Computed values

Crystal; Case; Method; Remark; Mean cation Bader charge in cation plane 7 [e]; Mean cation Bader charge in cation plane 8 [e]; Mean cation Bader charge in cation plane 9 [e]; Mean cation Bader charge in cation plane 10 [e]; Mean cation Bader charge in cation plane 11 [e]; Mean cation Bader charge in cation plane 12 [e]
(001)-oriented ferroelectric BaTiO3 film (P4mm) sandwiched between short-circuited rhodium-terminated RhAl(001) electrodes; 16 cation planes thick, ending in TiO2 below and BaO above, CsCl-type RhAl strained to fit the film, abrupt single-domain model, polarized toward the top interface, reached by spontaneous reversal from the opposite polarity, planes counted from the interface that the polarization points away from; r2SCAN+rVV10; "not checked against measurements; the electrode is strained by up to 5.7%"; 2.29; 1.56; 2.29; 1.56; 2.29; 1.56